According to r²SCAN, As on Si's site next to Cl on C's site in 4H-SiC (space group P63mc) (on the hexagonal site of C and the hexagonal site of Si, net spin 0 μB at charge +2 and 1 μB at charge +1, in a metastable form at charge +2) (remark: depends on the cell's size; such barriers missed their lab check, and real ones can be far lower) has a height of the crossing point above the initial-state minimum in the configuration coordinate diagram, hole capture at q = +1 of 0.64 eV.
According to HISS, a complex of substitutional gallium and substitutional zinc (Ga_Si–Zn_Si) in Si (spin magnetic moments of 1 and 0 μB in charge states 0 and -1, respectively) (remark: the carrier changes its orbital on the way; from an extrapolated curve; such barriers missed their lab check, and real ones can be far lower) has a height of the crossing point above the initial-state minimum in the configuration coordinate diagram, hole capture at q = -1 of 0.10 eV.
At the r²SCAN level, a complex of substitutional beryllium on the gallium site and a gallium vacancy defect (Be_Ga–Vac_Ga) in GaN (spin-polarized, total moment 1 μB at charge state +1 and 0 μB at charge state 0, not the lowest-energy structure but a metastable one at charge state 0) (remark: the same atoms are lower as another defect; a lower electronic state was found; such barriers missed their lab check, and real ones can be far lower) shows a classical electron trapping barrier from configuration-coordinate potential energy curves, defect charge +1 before capture of 0.21 eV, a Marcus electron-capture barrier, q = +1 of 0.17 eV and a Marcus barrier for hole capture in charge state 0 of 0.17 eV.
At the HSE06 level, a complex of substitutional titanium on the silicon site and a nitrogen vacancy defect (Ti_Si–Vac_N) in beta-Si3N4 (3-fold Si-coordinated N site, mean distance 1.73 Å, total magnetic moment 0 μB for q = +3 and 1 μB for q = +2, metastable configuration for q = +2) (remark: it has rearranged away from the named sites; one charge is never the lowest (negative U); such barriers missed their lab check, and real ones can be far lower) shows a height of the crossing point above the initial-state minimum in the configuration coordinate diagram, hole capture at q = +2 of 0.14 eV and a Marcus barrier for hole capture in charge state +2 of 0.14 eV.